Simulation summary

Compound, System, Theory, Remark, Result
bare Cu(111), "ordered monolayer of the phosphonic acid C11H25O3P (R-PO(OH)2 → RPO3H* + ½ H2, R = undecyl), 5.21 molecules per nm², 2 per cell", BEEF-vdW on rev-vdW-DF2 geometries, this kind of calculation missed its lab check; such changes were mostly too negative, change in work function on coating -0.91 eV
unmodified HfO₂(1̄11) in the monoclinic phase, "ordered monolayer of the thiol C6H6S (R-SH → RS* + H*, R = phenyl, H* on a surface anion), molecular coverage 4.58 nm⁻², 2 per periodic cell", rev-vdW-DF2, "this kind of calculation missed its lab check; such changes were mostly too negative; protons moved, so the layer isn't quite the equation's product", "change in work function on coating (the step in the vacuum level, with no band bending) -1.15 eV"